Calculated properties

compound	space group	case	method	remark	initial-state S 2p binding-energy shift from the perfect crystal (mean over 2 atoms 2.5 Å from the defect's centre, the lower in value of 2 sorts there) [eV]	initial-state S 2p binding-energy shift from the perfect crystal (one atom 2.5 Å from the defect's centre, the higher in value of 2 sorts there) [eV]	initial-state W 4f binding-energy shift from the perfect crystal (mean over 2 atoms 2.6 Å from the defect's centre) [eV]	initial-state W 4f binding-energy shift from the perfect crystal (mean over 2 atoms 3.4 Å from the defect's centre) [eV]	initial-state S 2p binding-energy shift from the perfect crystal (mean over 3 atoms 3.4 Å from the defect's centre) [eV]	initial-state W 4f binding-energy shift from the perfect crystal (mean over 2 atoms 4.0 Å from the defect's centre) [eV]
2H-tungsten(IV) sulfide	No. 194	Mo-Cl pair (Mo_W–Cl_S), 2H structure, lattice parameters fixed at measured values, net charge +1	r2SCAN	such values missed their lab check, which had only other elements	0.46	0.51	0.72	0.45	0.47	0.41